At the DFT (LDA) level, Sc2Zr2Se3S3 (Pm, #6) (remark: doubtful) shows a density of electronic states g(E) within roughly 0.2 eV on either side of the Fermi level of 0.290 states/eV per atom. According to vdW-DF, Li3Cu7 (C2/m, #12) (remark: doubtful: it includes the strain energy of another functional's geometry) has a ΔEf of -0.04 eV atom⁻¹. At the DFT-HSE06 level, LiSb3O4Br2 (Amm2, #38) shows a calculated minimum direct energy gap of 3.470 eV and a hole effective mass mh* harmonically averaged over directions of 0.847 mₑ. According to DFT-PBEsol, BaCaTaNbO6 (F-43m, #216) has a V/N of 13.1 Å3/atom. According to PET-OMat-S (machine-learned potential), MnIn2SnO6 (R3, #146) (under biaxial strain of +3% in the (10-10) plane) has a strain-induced change in total energy of 14.49 meV/atom and a mean in-plane stress (negative in compression) of 5.890 GPa. According to PET-MAD-S 1.6 (machine-learned potential), ZnTi2O4 (Fd-3m, #227) (under biaxial strain of +2% in the (111) plane) has a V/N of 10.9 Å3/atom. At the PET-OMAD-S (machine-learned potential) level, ordered Sn0.125Ge0.8125Si0.0625 (P3m1, #156) (shear strain of +3.6% between the [0001] and [11-20] directions) shows a strain-induced change in total energy of 2.841 meV/atom and a shearing stress (τ) of 1.044 GPa. At the DFT-HSE06 level, CaAs4 (P21/c, #14) shows a V/N of 27.3 Å3/atom. According to GW (G0W0@r2SCAN), BaMg2Si2O7 (C2/c, #15) (+2% [100] uniaxial strain, lateral dimensions fixed) has a calculated band-gap energy of 7.15 eV. According to DFT-PBEsol, Zr2Ti3Ge4 (P21/c) (at 8 GPa) has a V/N of 15.9 Å3/atom. At the rVV10 level, C2H3N (P21/c, #14) (under 6 GPa pressure) shows a lowest ω_opt(Γ) (< 0 if imaginary) of 99.05 cm-1. According to DFT-HSE06, Ti3SiC (Pm-3m, #221) has a calculated band-gap energy of 0.00 eV. At the r2SCAN+D3(BJ) level, V2Ti2S5Se3 (Pm, #6) shows a density of electronic states g(E) within roughly 0.4 eV on either side of the Fermi level of 0.384 states/eV per atom, a spin polarization P close to the Fermi level of 64.27 % and a maximum atom-resolved spin moment of 1.236 μ_B. At the DFT-r2SCAN level, Cs2ScBr5 (P4/mmm, #123) shows an arithmetic mean of the Voigt and Reuss shear moduli of 6.36 GPa, a Hill-averaged Young's modulus of 16.01 GPa, a C11 of 19.60 GPa, a C12 of 1.63 GPa and a C13 of 5.85 GPa. At the DFT-r2SCAN level, MgFeCl6 (R-3, #148) shows a ΔEf of -1.18 eV atom⁻¹. According to DFT-PBEsol, CuGePS (R3m, #160) has a bulk modulus B of 88 GPa. According to HSE06+D3(BJ), As2SSe2 (R-3m, #166) (under 8 GPa pressure) has a calculated band-gap energy of 0.20 eV. As measured, As2SSe2 (amorphous) at ambient pressure has an optical gap of 1.94 eV. According to AM05, half-Heusler TiPtGe ((110) biaxial strain, ε∥ = +2.4%, ε⊥ = 0) has a calculated minimum direct energy gap of 1.595 eV. According to DFT-PBEsol, Nb6Mg3Ag (Amm2) (on the lattice of Nb6AgHg3) has a Debye temperature derived from elastic moduli of 331.3 K. According to DFT-HSE06, SrY2S3 (P-3m1) (P-3m1 order with 17% unlike pairs) has a density of electronic states g(E) within roughly 0.4 eV on either side of the Fermi level of 0.277 states/eV per atom. According to DFT-r2SCAN, BaCoZnAl (R3m) (+3% biaxial strain in the (11-20) plane) has a V/N of 23.8 Å3/atom. According to DFT-PBEsol, La2AgSi2 (C2/m, #12) has a calculated band-gap energy of 0.00 eV. According to DFT-PBEsol, Sn4AlC2Se (P-6m2) has a V/N of 18.5 Å3/atom. At the DD-r2SCANH level, Sc2GeO5 (C2/c, #15) (under uniaxial strain of +1% in the [010] direction) shows a calculated minimum direct energy gap of 7.481 eV.